According to r²SCAN, K$_3$InF$_4$ (space group Pmn2$_1$) has a conduction-band effective mass of 1.10 m_e. According to r²SCAN+rVV10, Pb$_3$Bi$_2$Se$_6$ (space group R$\bar{3}$m) has a conduction-band effective mass of 0.23 m_e. At the r²SCAN level, SrCaYRuO6 (space group Pc) shows a conduction-band effective mass of 5.80 m_e. At the r²SCAN+rVV10 level, Ba$_5$Ti$_2$As$_6$ (space group Pbam) shows a conduction-band effective mass of 1.20 m_e. According to r²SCAN+rVV10, K2Dy2PaS6 (space group C2/m) has a conduction-band effective mass of 1.30 m_e. At the r²SCAN+rVV10 level, K2Tl3InCl6 (space group C2/m) shows a conduction-band effective mass of 0.46 m_e. At the r²SCAN level, δ-BiB$_3$O$_6$ shows a conduction-band effective mass of 2.00 m_e. According to r²SCAN+rVV10, Rb$_4$H$_2$ClF (space group P2/m) has a conduction-band effective mass of 0.53 m_e.